Crystal & Symmetry & System & Method & ⟨d(Li–Ge)⟩ (defect Li, 3 neighbors, 64-site cell, 1 k-point) [Å] \\
\hline
diamond-cubic germanium & Fd$\bar{3}$m, #227 & $\mathrm{In_{Ge}}$-$\mathrm{Li_{i}}$ associate, experimental lattice constants, q = 0, C_3v point group & hybrid DFT (HSE06) & 2.555 \\